Relaxed structures from a DFT study of these cases, among others:
- the reaction 1/2 N2(g) → N(surface) on initially bare Si(100), with buckled dimers (p(2×2)), after adsorbing 1.7 N per nm²
- the reaction N(g) → N(surface) on initially bare Si(100), with buckled dimers (p(2×2)), after adsorbing 1.7 N per nm²
- the reaction NH3(g) → N(surface) + 3/2 H2(g) on initially bare Si(100), with buckled dimers (p(2×2)), after adsorbing 1.7 N per nm²
- the removal of one surface atom as Si(g) on initially bare Si(100), with buckled dimers (p(2×2)), after adsorbing 1.7 N per nm²
- the removal of one surface atom as Si(g) on bare Si(100), with buckled dimers (p(2×2))
- the reaction 1/2 N2(g) → N(surface) on initially bare Si(100), with buckled dimers (p(2×2)), after adsorbing 3.4 N per nm²
- the reaction N(g) → N(surface) on initially bare Si(100), with buckled dimers (p(2×2)), after adsorbing 3.4 N per nm²
- the reaction NH3(g) → N(surface) + 3/2 H2(g) on initially bare Si(100), with buckled dimers (p(2×2)), after adsorbing 3.4 N per nm²

They can include metastable forms and reference structures, such as a clean host or a free molecule. Learned potentials proposed many of the starting structures, and made any amorphous part.

The surface at one coverage (H16N2Si56), relaxed in r2SCAN+rVV10 with the first 32 atoms held:
74
Lattice="10.8715 0 0 0 10.8715 0 0 0 29" pbc="T T F"
H 0.814 0.797 2.007
H 6.227 0.815 2
H 1.92 1.904 2.007
H 7.338 1.927 2
H 3.515 3.532 2.007
H 8.969 3.509 2
H 4.622 4.638 2.007
H 10.08 4.62 2
H 6.25 6.233 2.007
H 0.791 6.251 2
H 7.356 7.339 2.007
H 1.903 7.362 2
H 3.533 8.945 2
H 8.951 8.968 2.007
H 4.644 10.056 2
H 10.057 10.074 2.007
Si 0 0 2.929
Si 5.436 0 2.929
Si 2.718 2.718 2.929
Si 8.154 2.718 2.929
Si 0 5.436 2.929
Si 5.436 5.436 2.929
Si 2.718 8.154 2.929
Si 8.154 8.154 2.929
Si 4.077 1.359 4.287
Si 9.513 1.359 4.287
Si 1.359 4.077 4.287
Si 6.795 4.077 4.287
Si 4.077 6.795 4.287
Si 9.513 6.795 4.287
Si 1.359 9.513 4.287
Si 6.795 9.513 4.287
Si 8.151 0.007 5.637
Si 5.456 2.695 5.631
Si 10.852 2.738 5.647
Si 2.657 5.502 5.628
Si 8.174 5.404 5.651
Si 0.019 8.136 5.652
Si 5.422 8.169 5.654
Si 2.751 10.84 5.652
Si 4.046 4.112 6.833
Si 1.372 1.353 6.918
Si 6.789 6.774 6.939
Si 9.524 9.512 6.948
Si 6.815 1.349 7.051
Si 9.514 4.066 7.092
Si 1.343 6.829 7.128
Si 4.085 9.497 7.11
Si 2.756 2.741 8.175
Si 5.361 5.434 8.215
Si 10.849 0.05 8.268
Si 8.187 8.101 8.259
Si 8.142 2.696 8.477
Si 0.019 5.402 8.507
Si 5.545 10.788 8.476
Si 2.729 8.175 8.559
Si 4.396 1.664 9.538
Si 6.598 4.076 9.639
Si 9.534 1.273 9.781
Si 1.43 3.926 9.764
Si 4.009 6.574 9.824
Si 9.372 6.725 9.802
Si 6.971 9.422 9.789
Si 1.361 9.736 9.814
N 5.315 3.018 10.293
Si 6.09 7.373 10.498
Si 10.147 8.863 10.523
Si 1.763 1.06 10.843
N 3.378 1.664 11.029
Si 7.592 5.738 11.082
Si 0.083 2.531 11.208
Si 3.897 3.359 11.213
Si 8.597 10.436 11.165
Si 2.621 5.296 11.39

The surface at one coverage (H16N4Si56), relaxed in r2SCAN+rVV10 with the first 32 atoms held:
76
Lattice="10.8715 0 0 0 10.8715 0 0 0 29" pbc="T T F"
H 0.814 0.797 2.007
H 6.227 0.815 2
H 1.92 1.904 2.007
H 7.338 1.927 2
H 3.515 3.532 2.007
H 8.969 3.509 2
H 4.622 4.638 2.007
H 10.08 4.62 2
H 6.25 6.233 2.007
H 0.791 6.251 2
H 7.356 7.339 2.007
H 1.903 7.362 2
H 3.533 8.945 2
H 8.951 8.968 2.007
H 4.644 10.056 2
H 10.057 10.074 2.007
Si 0 0 2.929
Si 5.436 0 2.929
Si 2.718 2.718 2.929
Si 8.154 2.718 2.929
Si 0 5.436 2.929
Si 5.436 5.436 2.929
Si 2.718 8.154 2.929
Si 8.154 8.154 2.929
Si 4.077 1.359 4.287
Si 9.513 1.359 4.287
Si 1.359 4.077 4.287
Si 6.795 4.077 4.287
Si 4.077 6.795 4.287
Si 9.513 6.795 4.287
Si 1.359 9.513 4.287
Si 6.795 9.513 4.287
Si 5.481 2.705 5.619
Si 10.81 2.77 5.649
Si 2.692 5.469 5.646
Si 5.429 8.139 5.625
Si 2.709 10.848 5.601
Si 8.189 10.854 5.647
Si 8.163 5.436 5.684
Si 0.018 8.135 5.686
Si 1.325 1.364 6.867
Si 4.094 4.086 6.889
Si 6.905 1.402 7.008
Si 6.782 6.813 7.001
Si 4.044 9.461 6.969
Si 9.528 9.508 7.033
Si 9.487 4.094 7.148
Si 1.383 6.804 7.122
Si 5.212 0.262 8.099
Si 2.832 2.583 8.127
Si 0.063 0.038 8.306
Si 5.389 5.429 8.296
Si 8.056 8.243 8.39
Si 0.066 5.394 8.525
Si 2.777 8.163 8.527
Si 8.144 2.687 8.582
N 4.002 1.39 8.695
Si 1.584 3.891 9.754
Si 6.534 3.998 9.836
Si 4.161 6.703 9.831
Si 9.513 6.916 9.816
Si 1.4 9.648 9.784
N 5.471 10.581 9.795
Si 9.706 1.352 9.851
Si 4.048 0.604 10.231
Si 6.704 9.373 10.183
Si 7.426 6.061 10.592
Si 8.861 10.181 10.656
N 2.468 10.802 10.659
Si 4.353 3.544 10.94
Si 10.516 8.665 11.101
Si 2.036 1.477 11.318
Si 2.901 5.262 11.251
Si 5.836 7.535 11.335
N 3.763 1.944 11.35
Si 0.137 2.773 11.367

The surface at one coverage (H16N8Si56), relaxed in r2SCAN+rVV10 with the first 32 atoms held:
80
Lattice="10.8715 0 0 0 10.8715 0 0 0 29" pbc="T T F"
H 0.814 0.797 2.007
H 6.227 0.815 2
H 1.92 1.904 2.007
H 7.338 1.927 2
H 3.515 3.532 2.007
H 8.969 3.509 2
H 4.622 4.638 2.007
H 10.08 4.62 2
H 6.25 6.233 2.007
H 0.791 6.251 2
H 7.356 7.339 2.007
H 1.903 7.362 2
H 3.533 8.945 2
H 8.951 8.968 2.007
H 4.644 10.056 2
H 10.057 10.074 2.007
Si 0 0 2.929
Si 5.436 0 2.929
Si 2.718 2.718 2.929
Si 8.154 2.718 2.929
Si 0 5.436 2.929
Si 5.436 5.436 2.929
Si 2.718 8.154 2.929
Si 8.154 8.154 2.929
Si 4.077 1.359 4.287
Si 9.513 1.359 4.287
Si 1.359 4.077 4.287
Si 6.795 4.077 4.287
Si 4.077 6.795 4.287
Si 9.513 6.795 4.287
Si 1.359 9.513 4.287
Si 6.795 9.513 4.287
Si 0.003 2.75 5.636
Si 5.434 2.716 5.606
Si 0.024 8.131 5.625
Si 8.134 10.856 5.607
Si 2.72 5.445 5.67
Si 8.139 5.455 5.654
Si 5.418 8.163 5.705
Si 2.753 10.835 5.655
Si 1.39 1.358 6.927
Si 6.767 1.354 6.944
Si 9.49 9.464 6.917
Si 4.101 4.048 6.977
Si 9.566 4.181 7.018
Si 1.357 6.818 7.055
Si 6.782 6.776 7.057
Si 4.098 9.552 7.147
Si 8.447 2.473 8.123
Si 10.734 0.114 8.161
Si 2.68 2.731 8.298
Si 8.114 8.219 8.347
Si 5.494 5.311 8.401
Si 5.445 0.144 8.5
Si 10.841 5.538 8.483
Si 2.625 8.225 8.492
N 9.565 1.272 8.759
Si 1.423 4.141 9.705
Si 3.767 6.464 9.685
N 7.82 2.684 9.781
Si 9.474 6.978 9.833
Si 1.112 9.623 9.75
Si 6.866 9.636 9.79
Si 4.045 1.566 9.851
Si 6.69 3.954 10.225
Si 8.75 1.312 10.282
N 2.726 5.152 10.301
N 8.05 10.619 10.652
N 5.949 8.679 10.815
N 0.64 3.299 10.931
Si 2.423 0.267 10.952
Si 7.925 5.747 11.13
Si 0.658 1.72 11.261
N 4.606 6.32 11.302
Si 6.103 7.139 11.265
Si 3.99 4.7 11.366
Si 10.857 8.231 11.392
Si 9.548 10.133 11.358
N 10.001 0.96 11.499
Si 5.172 2.753 11.669

The surface at one coverage (H16N8Si56), relaxed in r2SCAN+rVV10 with the first 32 atoms held:
80
Lattice="10.8715 0 0 0 10.8715 0 0 0 29" pbc="T T F"
H 0.814 0.797 2.007
H 6.227 0.815 2
H 1.92 1.904 2.007
H 7.338 1.927 2
H 3.515 3.532 2.007
H 8.969 3.509 2
H 4.622 4.638 2.007
H 10.08 4.62 2
H 6.25 6.233 2.007
H 0.791 6.251 2
H 7.356 7.339 2.007
H 1.903 7.362 2
H 3.533 8.945 2
H 8.951 8.968 2.007
H 4.644 10.056 2
H 10.057 10.074 2.007
Si 0 0 2.929
Si 5.436 0 2.929
Si 2.718 2.718 2.929
Si 8.154 2.718 2.929
Si 0 5.436 2.929
Si 5.436 5.436 2.929
Si 2.718 8.154 2.929
Si 8.154 8.154 2.929
Si 4.077 1.359 4.287
Si 9.513 1.359 4.287
Si 1.359 4.077 4.287
Si 6.795 4.077 4.287
Si 4.077 6.795 4.287
Si 9.513 6.795 4.287
Si 1.359 9.513 4.287
Si 6.795 9.513 4.287
Si 5.469 2.665 5.597
Si 2.699 5.438 5.597
Si 0.034 8.137 5.614
Si 8.181 10.856 5.613
Si 10.85 2.749 5.683
Si 8.12 5.467 5.671
Si 5.416 8.177 5.674
Si 2.727 10.857 5.712
Si 4.13 4.085 6.831
Si 9.69 9.616 6.925
Si 6.761 1.263 6.971
Si 1.427 1.446 7.036
Si 1.307 6.743 6.991
Si 9.426 4.101 7.07
Si 6.813 6.88 7.051
Si 4.066 9.472 7.156
Si 5.294 5.516 8.238
Si 8.271 8.366 8.236
Si 8.297 2.42 8.297
Si 2.81 2.864 8.301
Si 10.809 0.256 8.401
Si 10.783 5.435 8.434
Si 2.929 7.742 8.373
Si 5.487 10.8 8.498
N 9.501 1.29 8.835
N 4.001 6.473 8.902
Si 4.284 1.6 9.636
N 5.951 4.666 9.576
Si 1.476 4.244 9.707
Si 9.715 7.188 9.691
Si 7.314 9.877 9.811
N 7.617 2.422 9.946
N 2.19 7.669 10.021
Si 2.94 6.048 10.243
Si 6.063 3.068 10.294
Si 8.671 1.037 10.365
Si 0.715 8.451 10.411
Si 0.75 10.744 10.802
Si 7.679 7.765 10.899
Si 5.695 5.401 11.155
Si 2.724 1.02 11.282
Si 0.907 2.66 11.356
N 3.945 5.505 11.536
N 6.594 6.73 11.471
N 5.709 3.752 11.889
Si 3.995 3.864 12.127
Si 10.12 1.059 12.213
Si 2.454 2.489 13.145

The surface at one coverage (H16N12Si56), relaxed in r2SCAN+rVV10 with the first 32 atoms held:
84
Lattice="10.8715 0 0 0 10.8715 0 0 0 29" pbc="T T F"
H 0.814 0.797 2.007
H 6.227 0.815 2
H 1.92 1.904 2.007
H 7.338 1.927 2
H 3.515 3.532 2.007
H 8.969 3.509 2
H 4.622 4.638 2.007
H 10.08 4.62 2
H 6.25 6.233 2.007
H 0.791 6.251 2
H 7.356 7.339 2.007
H 1.903 7.362 2
H 3.533 8.945 2
H 8.951 8.968 2.007
H 4.644 10.056 2
H 10.057 10.074 2.007
Si 0 0 2.929
Si 5.436 0 2.929
Si 2.718 2.718 2.929
Si 8.154 2.718 2.929
Si 0 5.436 2.929
Si 5.436 5.436 2.929
Si 2.718 8.154 2.929
Si 8.154 8.154 2.929
Si 4.077 1.359 4.287
Si 9.513 1.359 4.287
Si 1.359 4.077 4.287
Si 6.795 4.077 4.287
Si 4.077 6.795 4.287
Si 9.513 6.795 4.287
Si 1.359 9.513 4.287
Si 6.795 9.513 4.287
Si 8.146 0.009 5.598
Si 5.465 2.667 5.643
Si 2.69 5.438 5.629
Si 0.05 8.1 5.603
Si 5.402 8.192 5.643
Si 2.707 0.031 5.683
Si 10.848 2.778 5.677
Si 8.166 5.414 5.682
Si 9.606 9.549 6.81
Si 4.124 4.099 6.899
Si 6.808 6.847 6.933
Si 6.774 1.272 7.048
Si 1.394 1.475 7.015
Si 1.297 6.721 7.061
Si 4.046 9.534 7.087
Si 9.484 4.07 7.176
Si 8.263 8.227 8.105
Si 10.765 0.144 8.191
Si 5.324 5.593 8.215
Si 2.912 7.873 8.324
Si 8.369 2.349 8.412
Si 2.805 2.859 8.377
Si 5.477 10.743 8.512
Si 10.829 5.412 8.627
N 4.087 6.661 8.846
N 9.542 1.166 8.89
N 0.795 10.314 9.474
N 6.091 4.77 9.551
Si 4.479 1.681 9.657
Si 9.419 7.011 9.729
Si 7.05 9.377 9.733
Si 1.746 4.434 9.984
N 2.263 7.902 10.012
N 7.757 2.394 10.112
Si 6.206 3.173 10.337
Si 3.135 6.392 10.275
Si 8.877 0.987 10.504
Si 0.946 8.917 10.561
N 10.291 8.148 10.727
N 8.129 10.307 10.749
Si 0.832 0.45 10.902
Si 2.598 1.975 10.965
Si 5.935 5.611 11.091
Si 7.458 7.359 11.056
N 4.259 5.99 11.525
N 10.208 0.976 11.587
Si 9.071 9.072 11.727
N 5.748 3.974 11.882
N 1.119 9.965 11.954
Si 4.071 4.369 12.108
Si 1.89 3.62 12.401
Si 10.564 10.55 13.042

The surface at one coverage (H16N16Si56), relaxed in r2SCAN+rVV10 with the first 32 atoms held:
88
Lattice="10.8715 0 0 0 10.8715 0 0 0 29" pbc="T T F"
H 0.814 0.797 2.007
H 6.227 0.815 2
H 1.92 1.904 2.007
H 7.338 1.927 2
H 3.515 3.532 2.007
H 8.969 3.509 2
H 4.622 4.638 2.007
H 10.08 4.62 2
H 6.25 6.233 2.007
H 0.791 6.251 2
H 7.356 7.339 2.007
H 1.903 7.362 2
H 3.533 8.945 2
H 8.951 8.968 2.007
H 4.644 10.056 2
H 10.057 10.074 2.007
Si 0 0 2.929
Si 5.436 0 2.929
Si 2.718 2.718 2.929
Si 8.154 2.718 2.929
Si 0 5.436 2.929
Si 5.436 5.436 2.929
Si 2.718 8.154 2.929
Si 8.154 8.154 2.929
Si 4.077 1.359 4.287
Si 9.513 1.359 4.287
Si 1.359 4.077 4.287
Si 6.795 4.077 4.287
Si 4.077 6.795 4.287
Si 9.513 6.795 4.287
Si 1.359 9.513 4.287
Si 6.795 9.513 4.287
Si 8.091 0.04 5.612
Si 8.196 5.428 5.631
Si 2.655 5.476 5.612
Si 2.76 10.864 5.631
Si 0.016 2.738 5.663
Si 5.43 2.678 5.674
Si 10.866 8.114 5.674
Si 5.452 8.173 5.663
Si 3.989 4.079 6.871
Si 9.425 9.515 6.871
Si 1.423 1.35 6.957
Si 6.859 6.785 6.957
Si 6.762 1.306 7.125
Si 9.579 4.162 7.066
Si 1.326 6.742 7.125
Si 4.144 9.598 7.066
Si 10.743 0.054 8.114
Si 5.307 5.489 8.114
Si 8.461 2.475 8.249
Si 3.025 7.911 8.249
Si 2.694 2.777 8.321
Si 8.13 8.213 8.321
N 9.643 1.284 8.682
Si 0.069 5.384 8.684
N 4.207 6.719 8.682
Si 5.505 10.819 8.684
N 5.947 4.489 9.397
N 0.511 9.925 9.397
Si 4.053 1.548 9.782
Si 9.488 6.984 9.782
N 8.33 2.952 10.013
N 2.894 8.388 10.013
Si 1.223 3.622 10.058
Si 6.659 9.058 10.058
Si 9.578 1.719 10.343
Si 7.461 4.422 10.338
Si 4.142 7.155 10.343
Si 2.025 9.858 10.338
N 2.826 0.505 10.425
N 8.262 5.94 10.425
N 0.295 2.23 10.811
N 5.731 7.666 10.811
Si 5.026 4.417 10.915
Si 10.462 9.853 10.915
N 9.228 0.21 11.15
N 4.338 2.804 11.094
N 3.792 5.646 11.15
N 9.774 8.24 11.094
Si 1.544 1.134 11.483
Si 6.98 6.57 11.483
N 6.47 4.889 11.793
N 1.034 10.325 11.793
Si 2.218 5.231 11.906
Si 7.654 10.667 11.906
Si 2.878 2.99 12.061
Si 8.314 8.426 12.061
